When K2 Mn1 Te6 U2 (space group C2/m) is calculated with r²SCAN+rVV10, the field gradient Vzz (K) is -1.05 ×10²¹ V/m², the field gradient's asymmetry (K) is 0.09, the quadrupole coupling size (K) is 1.54 MHz, the highest NQR line (K) is 0.770 MHz, the field gradient Vzz (Mn) is 0.21 ×10²¹ V/m² and the field gradient's asymmetry (Mn) is 0.76. We ran r2SCAN on Au8 Ga1 Sb2 (space group C2/m) and found that its field gradient Vzz (Ga) is 14.8 ×10²¹ V/m², its field gradient's asymmetry (Ga) is 0.01, its quadrupole coupling size (Ga) is 61.2 MHz, its highest NQR line (Ga) is 30.6 MHz, its field gradient Vzz (Sb) is -9.08 ×10²¹ V/m² and its field gradient's asymmetry (Sb) is 0.00. We ran r2SCAN on B2 Ga1 O6 Sc1 (space group R-3) and found that its field gradient Vzz (O) is -7.23 ×10²¹ V/m², its field gradient's asymmetry (O) is 0.67, its quadrupole coupling size (O) is 4.47 MHz and its highest NQR line (O) is 1.25 MHz. When wurtzite BeTe (space group P63mc) is calculated with r2SCAN, the field gradient Vzz (Be) is 0.011 ×10²¹ V/m², the field gradient's asymmetry (Be) is 0.00, the quadrupole coupling size (Be) is 0.015 MHz, the highest NQR line (Be) is 0.007 MHz, the field gradient Vzz (Te) is 1.56 ×10²¹ V/m² and the field gradient's asymmetry (Te) is 0.00. When ordered NiAs0.5P0.5 (space group P21/c) is calculated with r2SCAN, the field gradient Vzz (As) is 14.4 ×10²¹ V/m², the field gradient's asymmetry (As) is 0.35, the quadrupole coupling size (As) is 108 MHz, the highest NQR line (As) is 55.1 MHz, the field gradient Vzz (P) is 6.03 ×10²¹ V/m² and the field gradient's asymmetry (P) is 0.54. When C16H16ClN3O4 (space group P-1) is calculated with r²SCAN+rVV10, the field gradient Vzz (Cl) is 33.9 ×10²¹ V/m², the field gradient's asymmetry (Cl) is 0.03, the quadrupole coupling size (Cl) is 67.0 MHz and the highest NQR line (Cl) is 33.5 MHz. When ordered Hg0.5Cd0.5S (space group P3m1) is calculated with r²SCAN+rVV10, the field gradient Vzz (Cd) is 0.93 ×10²¹ V/m² and the field gradient's asymmetry (Cd) is 0.00. We ran r2SCAN on Ca1 Mg2 Pt2 (space group P4/mbm) and found that its field gradient Vzz (Ca) is 5.33 ×10²¹ V/m², its field gradient's asymmetry (Ca) is 0.00, its quadrupole coupling size (Ca) is 5.26 MHz, its highest NQR line (Ca) is 1.13 MHz, its field gradient Vzz (Mg) is -0.72 ×10²¹ V/m² and its field gradient's asymmetry (Mg) is 0.94.